{"formula": "BaBiO2Cl", "sg": "Cmcm", "xc": "r²SCAN", "rms vibrational amplitude of O in the a direction at 298 K [Å]": 0.097, "u_rms(O) along b at 298 K [Å]": 0.127, "rms displacement of O along c at 298 K [Å]": 0.094, "rms vibrational amplitude of Cl in the a direction at 298 K [Å]": 0.152, "u_rms(Cl) along b at 298 K [Å]": 0.149, "rms displacement of Cl along c at 298 K [Å]": 0.128}
{"formula": "Sm2O2(CN2)", "sg": "P-3m1", "xc": "r²SCAN", "rms displacement of Sm along c at 298 K [Å]": 0.072, "rms vibrational amplitude of samarium in a direction perpendicular to c at 298 K [Å]": 0.071, "rms displacement of C along c at 298 K [Å]": 0.078, "rms vibrational amplitude of carbon in a direction perpendicular to c at 298 K [Å]": 0.091, "rms displacement of O along c at 298 K [Å]": 0.085, "rms vibrational amplitude of oxygen in a direction perpendicular to c at 298 K [Å]": 0.080}
{"formula": "Sr5Bi2O2", "sg": "P4/mmm", "xc": "r2SCAN+rVV10", "rms displacement of Sr along c at 298 K [Å]": 0.113, "rms vibrational amplitude of strontium in a direction perpendicular to c at 298 K [Å]": 0.104, "rms displacement of Bi along c at 298 K [Å]": 0.099, "rms vibrational amplitude of bismuth in a direction perpendicular to c at 298 K [Å]": 0.103, "rms displacement of O along c at 298 K [Å]": 0.092, "rms vibrational amplitude of oxygen in a direction perpendicular to c at 298 K [Å]": 0.101}
{"formula": "LaCu2O4", "sg": "C2/c", "xc": "r²SCAN", "rms vibrational amplitude of O in the a direction at 298 K [Å]": 0.088, "u_rms(O) along b at 298 K [Å]": 0.071, "rms displacement of O along c at 298 K [Å]": 0.086}
{"formula": "Rb4MnBr6", "sg": "R-3c", "xc": "r2SCAN+U+rVV10", "rms displacement of Rb along c at 298 K [Å]": 0.161, "rms vibrational amplitude of rubidium in a direction perpendicular to c at 298 K [Å]": 0.173, "rms displacement of Mn along c at 298 K [Å]": 0.129, "rms vibrational amplitude of manganese in a direction perpendicular to c at 298 K [Å]": 0.137, "rms displacement of Br along c at 298 K [Å]": 0.148, "rms vibrational amplitude of bromine in a direction perpendicular to c at 298 K [Å]": 0.152}
{"formula": "stannite CuZn2InSe4", "xc": "r²SCAN", "rms displacement of Cu along c at 298 K [Å]": 0.128, "rms vibrational amplitude of copper in a direction perpendicular to c at 298 K [Å]": 0.133, "rms displacement of Zn along c at 298 K [Å]": 0.116, "rms vibrational amplitude of zinc in a direction perpendicular to c at 298 K [Å]": 0.116, "rms displacement of In along c at 298 K [Å]": 0.106, "rms vibrational amplitude of indium in a direction perpendicular to c at 298 K [Å]": 0.108}
{"formula": "BaP3", "sg": "P2_1/c", "xc": "r2SCAN+rVV10", "rms vibrational amplitude of Ba in the a direction at 298 K [Å]": 0.102, "u_rms(Ba) along b at 298 K [Å]": 0.120, "rms displacement of Ba along c at 298 K [Å]": 0.109, "rms vibrational amplitude of P in the a direction at 298 K [Å]": 0.106, "u_rms(P) along b at 298 K [Å]": 0.103, "rms displacement of P along c at 298 K [Å]": 0.100}
{"formula": "RhSi", "sg": "P21/c", "xc": "r²SCAN", "rms vibrational amplitude of Rh in the a direction at 298 K [Å]": 0.059, "u_rms(Rh) along b at 298 K [Å]": 0.057, "rms displacement of Rh along c at 298 K [Å]": 0.062, "rms vibrational amplitude of Si in the a direction at 298 K [Å]": 0.066, "u_rms(Si) along b at 298 K [Å]": 0.063, "rms displacement of Si along c at 298 K [Å]": 0.073}
{"formula": "LiZnPO4·H2O", "sg": "Pna21", "xc": "r²SCAN", "rms vibrational amplitude of Li in the a direction at 298 K [Å]": 0.137, "u_rms(Li) along b at 298 K [Å]": 0.133, "rms displacement of Li along c at 298 K [Å]": 0.130, "rms vibrational amplitude of Zn in the a direction at 298 K [Å]": 0.105, "u_rms(Zn) along b at 298 K [Å]": 0.113, "rms displacement of Zn along c at 298 K [Å]": 0.117}
{"formula": "SrNi2P4", "sg": "Fddd", "xc": "r²SCAN", "rms vibrational amplitude of Sr in the a direction at 298 K [Å]": 0.091, "u_rms(Sr) along b at 298 K [Å]": 0.077, "rms displacement of Sr along c at 298 K [Å]": 0.133, "rms vibrational amplitude of Ni in the a direction at 298 K [Å]": 0.078, "u_rms(Ni) along b at 298 K [Å]": 0.086, "rms displacement of Ni along c at 298 K [Å]": 0.071}
{"formula": "AgCoIrF6", "sg": "P-31c", "xc": "r2SCAN+U", "rms displacement of Ag along c at 298 K [Å]": 0.114, "rms vibrational amplitude of silver in a direction perpendicular to c at 298 K [Å]": 0.128, "rms displacement of Co along c at 298 K [Å]": 0.154, "rms vibrational amplitude of cobalt in a direction perpendicular to c at 298 K [Å]": 0.099, "rms displacement of Ir along c at 298 K [Å]": 0.128, "rms vibrational amplitude of iridium in a direction perpendicular to c at 298 K [Å]": 0.094}
{"formula": "SnGeS3", "sg": "P2_1/c", "xc": "r2SCAN+rVV10", "rms vibrational amplitude of Sn in the a direction at 298 K [Å]": 0.134, "u_rms(Sn) along b at 298 K [Å]": 0.167, "rms displacement of Sn along c at 298 K [Å]": 0.140, "rms vibrational amplitude of Ge in the a direction at 298 K [Å]": 0.111, "u_rms(Ge) along b at 298 K [Å]": 0.120, "rms displacement of Ge along c at 298 K [Å]": 0.090}
{"formula": "NiIrF6", "sg": "R-3", "xc": "r2SCAN+U", "rms displacement of Ni along c at 298 K [Å]": 0.082, "rms vibrational amplitude of nickel in a direction perpendicular to c at 298 K [Å]": 0.087, "rms displacement of Ir along c at 298 K [Å]": 0.073, "rms vibrational amplitude of iridium in a direction perpendicular to c at 298 K [Å]": 0.078, "rms displacement of F along c at 298 K [Å]": 0.113, "rms vibrational amplitude of fluorine in a direction perpendicular to c at 298 K [Å]": 0.108}
{"formula": "Cs2Pb(NO3)2Cl2", "sg": "I4_1/amd", "xc": "r²SCAN", "rms displacement of Cs along c at 298 K [Å]": 0.218, "rms vibrational amplitude of cesium in a direction perpendicular to c at 298 K [Å]": 0.179, "rms displacement of Pb along c at 298 K [Å]": 0.150, "rms vibrational amplitude of lead in a direction perpendicular to c at 298 K [Å]": 0.116, "rms displacement of N along c at 298 K [Å]": 0.154, "rms vibrational amplitude of nitrogen in a direction perpendicular to c at 298 K [Å]": 0.145}
{"formula": "Li6TeO6", "sg": "R-3", "xc": "r²SCAN", "rms displacement of Li along c at 298 K [Å]": 0.108, "rms vibrational amplitude of lithium in a direction perpendicular to c at 298 K [Å]": 0.122, "rms displacement of Te along c at 298 K [Å]": 0.059, "rms vibrational amplitude of tellurium in a direction perpendicular to c at 298 K [Å]": 0.063, "rms displacement of O along c at 298 K [Å]": 0.085, "rms vibrational amplitude of oxygen in a direction perpendicular to c at 298 K [Å]": 0.086}
{"formula": "GeS2", "sg": "P4_2/nmc", "xc": "r2SCAN+rVV10", "rms displacement of Ge along c at 298 K [Å]": 0.130, "rms vibrational amplitude of germanium in a direction perpendicular to c at 298 K [Å]": 0.095, "rms displacement of S along c at 298 K [Å]": 0.126, "rms vibrational amplitude of sulfur in a direction perpendicular to c at 298 K [Å]": 0.111}
{"formula": "Sn4As3", "sg": "R-3m", "xc": "r2SCAN+rVV10", "rms displacement of Sn along c at 298 K [Å]": 0.107, "rms vibrational amplitude of tin in a direction perpendicular to c at 298 K [Å]": 0.109, "rms displacement of As along c at 298 K [Å]": 0.099, "rms vibrational amplitude of arsenic in a direction perpendicular to c at 298 K [Å]": 0.097}
{"formula": "Ge2P2S6", "sg": "Pc", "xc": "r2SCAN+rVV10", "rms vibrational amplitude of S in the a direction at 298 K [Å]": 0.133, "u_rms(S) along b at 298 K [Å]": 0.138, "rms displacement of S along c at 298 K [Å]": 0.133}
{"formula": "Ba2MgSi2O7", "sg": "C2/c", "xc": "r²SCAN", "rms vibrational amplitude of Ba in the a direction at 298 K [Å]": 0.088, "u_rms(Ba) along b at 298 K [Å]": 0.084, "rms displacement of Ba along c at 298 K [Å]": 0.088, "rms vibrational amplitude of Mg in the a direction at 298 K [Å]": 0.081, "u_rms(Mg) along b at 298 K [Å]": 0.087, "rms displacement of Mg along c at 298 K [Å]": 0.077}
{"formula": "NiAl2Cl8", "sg": "C2/c", "xc": "r2SCAN+U+rVV10", "rms vibrational amplitude of Cl in the a direction at 298 K [Å]": 0.160, "u_rms(Cl) along b at 298 K [Å]": 0.169, "rms displacement of Cl along c at 298 K [Å]": 0.141}
{"formula": "SmCrS3", "sg": "Pnma", "xc": "r²SCAN", "rms vibrational amplitude of Sm in the a direction at 298 K [Å]": 0.088, "u_rms(Sm) along b at 298 K [Å]": 0.066, "rms displacement of Sm along c at 298 K [Å]": 0.080, "rms vibrational amplitude of Cr in the a direction at 298 K [Å]": 0.074, "u_rms(Cr) along b at 298 K [Å]": 0.071, "rms displacement of Cr along c at 298 K [Å]": 0.070}
{"formula": "Ca3B2N4", "sg": "Pnnm", "xc": "r²SCAN", "rms vibrational amplitude of N in the a direction at 298 K [Å]": 0.100, "u_rms(N) along b at 298 K [Å]": 0.100, "rms displacement of N along c at 298 K [Å]": 0.101}
{"formula": "LaCdSbO", "sg": "P4/nmm", "xc": "r²SCAN", "rms displacement of La along c at 298 K [Å]": 0.096, "rms vibrational amplitude of lanthanum in a direction perpendicular to c at 298 K [Å]": 0.085, "rms displacement of Cd along c at 298 K [Å]": 0.141, "rms vibrational amplitude of cadmium in a direction perpendicular to c at 298 K [Å]": 0.108, "rms displacement of Sb along c at 298 K [Å]": 0.103, "rms vibrational amplitude of antimony in a direction perpendicular to c at 298 K [Å]": 0.107}
{"formula": "NbS", "sg": "P-6m2", "xc": "r²SCAN", "rms displacement of Nb along c at 298 K [Å]": 0.055, "rms vibrational amplitude of niobium in a direction perpendicular to c at 298 K [Å]": 0.061, "rms displacement of S along c at 298 K [Å]": 0.062, "rms vibrational amplitude of sulfur in a direction perpendicular to c at 298 K [Å]": 0.062}
{"formula": "Cs2S2O6", "sg": "P6_3mc", "xc": "r²SCAN", "rms displacement of Cs along c at 298 K [Å]": 0.205, "rms vibrational amplitude of cesium in a direction perpendicular to c at 298 K [Å]": 0.157, "rms displacement of S along c at 298 K [Å]": 0.161, "rms vibrational amplitude of sulfur in a direction perpendicular to c at 298 K [Å]": 0.151, "rms displacement of O along c at 298 K [Å]": 0.202, "rms vibrational amplitude of oxygen in a direction perpendicular to c at 298 K [Å]": 0.185}
{"formula": "CdSnSb2", "sg": "I-42d", "xc": "r2SCAN+rVV10", "rms displacement of Cd along c at 298 K [Å]": 0.152, "rms vibrational amplitude of cadmium in a direction perpendicular to c at 298 K [Å]": 0.151, "rms displacement of Sn along c at 298 K [Å]": 0.118, "rms vibrational amplitude of tin in a direction perpendicular to c at 298 K [Å]": 0.124, "rms displacement of Sb along c at 298 K [Å]": 0.126, "rms vibrational amplitude of antimony in a direction perpendicular to c at 298 K [Å]": 0.125}
{"formula": "Ga4TiO8", "sg": "C2/m", "xc": "r²SCAN", "rms vibrational amplitude of O in the a direction at 298 K [Å]": 0.076, "u_rms(O) along b at 298 K [Å]": 0.067, "rms displacement of O along c at 298 K [Å]": 0.077}
{"formula": "Tl2CS3", "sg": "C2/c", "xc": "r2SCAN+rVV10", "rms vibrational amplitude of Tl in the a direction at 298 K [Å]": 0.195, "u_rms(Tl) along b at 298 K [Å]": 0.203, "rms displacement of Tl along c at 298 K [Å]": 0.180, "rms vibrational amplitude of C in the a direction at 298 K [Å]": 0.139, "u_rms(C) along b at 298 K [Å]": 0.152, "rms displacement of C along c at 298 K [Å]": 0.147}
{"formula": "AlMoO3", "sg": "P2_1/m", "xc": "r2SCAN+U", "rms vibrational amplitude of O in the a direction at 298 K [Å]": 0.073, "u_rms(O) along b at 298 K [Å]": 0.070, "rms displacement of O along c at 298 K [Å]": 0.077}
{"formula": "NaHF2", "sg": "Pnnm", "xc": "r²SCAN", "rms vibrational amplitude of Na in the a direction at 298 K [Å]": 0.134, "u_rms(Na) along b at 298 K [Å]": 0.133, "rms displacement of Na along c at 298 K [Å]": 0.136, "rms vibrational amplitude of H in the a direction at 298 K [Å]": 0.162, "u_rms(H) along b at 298 K [Å]": 0.166, "rms displacement of H along c at 298 K [Å]": 0.172}
{"formula": "Fe2Co3Ge", "sg": "P-3m1", "xc": "r²SCAN", "rms displacement of Fe along c at 298 K [Å]": 0.061, "rms vibrational amplitude of iron in a direction perpendicular to c at 298 K [Å]": 0.060, "rms displacement of Co along c at 298 K [Å]": 0.062, "rms vibrational amplitude of cobalt in a direction perpendicular to c at 298 K [Å]": 0.062, "rms displacement of Ge along c at 298 K [Å]": 0.064, "rms vibrational amplitude of germanium in a direction perpendicular to c at 298 K [Å]": 0.063}
{"formula": "monoclinic Li2CO3", "xc": "r²SCAN", "rms vibrational amplitude of Li in the a direction at 298 K [Å]": 0.109, "u_rms(Li) along b at 298 K [Å]": 0.105, "rms displacement of Li along c at 298 K [Å]": 0.137, "rms vibrational amplitude of C in the a direction at 298 K [Å]": 0.084, "u_rms(C) along b at 298 K [Å]": 0.082, "rms displacement of C along c at 298 K [Å]": 0.105}